Pt4CuGa (C2/m)
functional: PET-MAD-S 1.6 (machine-learned potential)
E_form: -0.34 eV/atom

Ru5Ir3AgCu (P3m1)
functional: HSE06
remark: doubtful
E_form: 0.17 eV/atom

HfZrRuSi2 (C2/m)
functional: LDA
remark: doubtful: it includes the strain energy of another functional's geometry
E_form: -0.94 eV/atom

Sr4Pd3Au5Sn2Ge6 (Fmm2)
functional: HSE06
remark: doubtful: it includes the strain energy of another functional's geometry
E_form: -0.59 eV/atom

ZrMo2Se4Te2 (Cm), two-dimensional structure, 1 layer
functional: r²SCAN
remark: doubtful: it includes the strain energy of another functional's geometry
E_form: -0.72 eV/atom

SrMgZn (P4/nmm)
functional: N12
remark: doubtful: it includes the strain energy of another functional's geometry
E_form: -0.07 eV/atom

IrBiP (P21/c)
functional: PBEsol
E_form: -0.41 eV/atom

Mg4Zr4Pd3AuIn4 (P-43m)
functional: r²SCAN
E_form: -0.45 eV/atom

HfZr2S6 (P-31m), two-dimensional structure, 1 layer
functional: rev-vdW-DF2
E_form: -1.64 eV/atom

HfZrTiPtS8 (P2/m)
functional: r2SCAN+D3(BJ)
E_form: -1.40 eV/atom

Hf2Nb3MoN6 (Amm2)
functional: PBEsol
E_form: -1.31 eV/atom

Pb3Sn2Se2Te3 (R3m)
functional: rSCAN
remark: doubtful: it includes the strain energy of another functional's geometry
E_form: -0.47 eV/atom